First-principles data

When a (100)-oriented surface of monoclinic Ag2AlGaAs2I2 (C2) (6.1 Å film) is calculated with HSE06@PBE, the EA is 3.36 eV.

In the lab, ZrO2 (phase not stated) shows an electron affinity of 2.5 eV. When the (100) surface of ZrO2 (P42/nmc) (7.2 Å film) is calculated with PBEsol (remark: doubtful: the cells may differ in a second way, such as a distortion that only some of them made, so their differences needn't come from the stated change), the EA is 2.53 eV.